Calculated properties

- hydrogenated amorphous silicon carbonitride (a-SiCN:H, 21 at.% H, Si46N32C26H28 cell), reaction Si-N + H2 → Si-H + H-N of one molecule with one Si-N bond, one representative 1.74 Å bond, attacked Si coordinated by 2 N and 2 C, leaving N by 3 Si at 90° and 129° to that bond: r2SCAN+rVV10 (remark: the glass is a bond-switching model; other bonds change too; this glass's gap and easiest reactions may be those of defects; the highest of 2 saddles; the attacked bond doesn't fully break) zero-point correction to the transition-state energy (relative to the free gas and the empty glass) 0.18 eV
- α-cristobalite SiO2(101) with 4.9 single silanols per nm², etch step (*NH)SiF2(CH3) + HF(g) + NH3(g) → *NH2 + NH3(g) + SiF3(CH3)(g) (HF breaking the last Si-N back bond, with NH3 as the proton's relay), 1.63 nm² cell: r2SCAN+rVV10 zero-point correction to the transition-state energy (relative to the separated reactants) 0.15 eV, zero-point correction to the reaction energy (from the separated reactants to the separated products) 0.07 eV
- Zr2Al2O7 (amorphous), reaction Zr-O + NH3 → Zr-NH2 + H-O of one molecule with one Zr-O bond, single representative site, r(Zr–O) = 2.02 Å, 7 O on the attacked Zr, 1 Al + 2 Zr on the leaving O, angles to the bond 106°/121°: r2SCAN+rVV10 (remark: a learned potential made the glass; other bonds change too; the attacked bond doesn't fully break; includes a lasting rearrangement of the glass) zero-point correction to the transition-state energy (relative to the free gas and the empty glass) -0.01 eV, zero-point correction to the reaction energy (from the free gas and the empty glass) 0.09 eV
- amorphous Al3O3N, reaction Al-O + H2 → Al-H + H-O of one molecule with one Al-O bond, at one 1.79 Å bond picked as typical, with the attacked Al bonded to 2 O and 2 N, and the leaving O to 3 Al at angles of 119° and 139° to the bond: r2SCAN+rVV10 (remark: a learned potential made the glass; other bonds change too; rough, as the saddle's unstable mode wasn't resolved; the attacked bond doesn't fully break) zero-point correction to the transition-state energy (relative to the free gas and the empty glass) 0.21 eV
- Ge(111):H with one H per top Ge, etch step (*Ge)GeI3 + I(g) → *Ge• + GeI4(g) (I• breaking the last Ge-Ge back bond), 1.25 nm² supercell: r2SCAN+rVV10 (remark: other bonds change too; without the halogen atom's spin-orbit coupling) zero-point correction to the transition-state energy (relative to the separated reactants) 0.00 eV
- amorphous HfSiO4, reaction Si-O + H2S → Si-SH + H-O of one molecule with one Si-O bond, at one 1.61 Å bond picked for a low transition state and for a low product, with the attacked Si bonded to 4 O, and the leaving O to 1 Si and 1 Hf at an angle of 137° to the bond: r2SCAN+rVV10 (remark: a learned potential made the glass; other bonds change too; the highest of 2 saddles; the attacked bond doesn't fully break; a higher saddle may lie on the way) zero-point correction to the transition-state energy (relative to the free gas and the empty glass) 0.01 eV
- amorphous SrTiO3, reaction Ti-O + H2 → Ti-H + H-O of one molecule with one Ti-O bond, at one 1.84 Å bond picked for a low product, with the attacked Ti bonded to 5 O, and the leaving O to 1 Ti and 4 Sr at angles of 89°, 95°, 105° and 159° to the bond: r2SCAN+rVV10 (remark: a learned potential made the glass; other bonds change too; reducing the cations instead may be far more favourable; the attacked bond doesn't fully break) zero-point correction to the transition-state energy (relative to the free gas and the empty glass) 0.14 eV, zero-point correction to the reaction energy (from the free gas and the empty glass) 0.21 eV
- a-SiOC (9 at.% C, H-free, Si42C10O64 supercell), reaction Si-C + HBr → Si-Br + H-C of one molecule with one Si-C bond, at one 1.97 Å Si–C bond picked for a low product, with the attacked Si bonded to 3 O and 1 C, and the leaving C to 4 Si at 100°, 110° and 111° to the bond: r2SCAN+rVV10 (remark: the glass is a bond-switching model; other bonds change too; the highest of 2 saddles; a higher saddle may lie on the way) zero-point correction to the transition-state energy (relative to the free gas and the empty glass) 0.11 eV
- borophosphosilicate glass with three B and two P to 14 Si (modelled as Si28B6P4O75), reaction P-O + H2S → P-SH + H-O of one molecule with one P-O bond, at one 1.58 Å bond picked for a low transition state, with the attacked P bonded to 4 O, and the leaving O to 1 P and 1 Si at an angle of 131° to the bond: r2SCAN+rVV10 (remark: the glass is a bond-switching model; other bonds change too; the highest of 2 saddles; a higher saddle may lie on the way) zero-point correction to the transition-state energy (relative to the free gas and the empty glass) 0.12 eV